Computed values

| compound | case | theory | result |
|---|---|---|---|
| w-ZnO with 2.08% Zr and 2.08% compensating vacancies on the cation sublattice | stress-free, one quasi-random Zn46ZrO48 cell | r2SCAN+rVV10 | volume per cation site 23.41 Å^3; lattice parameter ratio c/a 1.582; average internal structural parameter u 0.3865 |
| wurtzite GaN alloyed with Ca and Zr at 8.33% and 8.33% of the cation sites, respectively | (0001) film at 0% biaxial strain, one quasi-random Ga40Ca4Zr4N48 cell, lowest unconstrained path found for polarization reversal in 48 formula units | r2SCAN+rVV10 | average volume per cation in the transition-state structure 24.48 Å^3; transition-state c/a ratio 1.623; calculated energy band gap (at the transition state) 2.04 eV |